{"compound": "AB-type thermal ALD process for Ir on Ir(100) (A = Ir(C2H4)2Cp, B = O2)", "system": "doses: 10 Pa for 2 s then 100 Pa for 10 s, with 5 s purges", "method": "a mean-field microkinetic model on r2SCAN+rVV10//rev-vdW-DF2 (worse than guessing on published processes)", "remark": "this model missed its lab check; the model has no sink for the precursor's carbon, so any that stays limits growth; self-limited growth", "net GPC (Ir, 100 °C) [atoms/nm²]": 1.7, "net GPC (Ir, 200 °C) [atoms/nm²]": 2.2, "net GPC (Ir, 300 °C) [atoms/nm²]": 2.3, "net GPC (Ir, 400 °C) [atoms/nm²]": 2.1}